Computed values

Within G0W0@ωB97X-D3(BJ)//ωB97X-D3(BJ), gaseous SeF6 (name: selenium hexafluoride) (remark: not checked against measurements) is found to have a negative of the energy of occupied level 5 relative to vacuum, counted from the highest, degenerate levels grouped of 21.4 eV, a negative of the energy of occupied level 6 relative to vacuum, counted from the highest, degenerate levels grouped of 26.4 eV, a negative of the energy of occupied level 7 relative to vacuum, counted from the highest, degenerate levels grouped of 38.2 eV and a negative of the energy of occupied level 8 relative to vacuum, counted from the highest, degenerate levels grouped of 39.2 eV.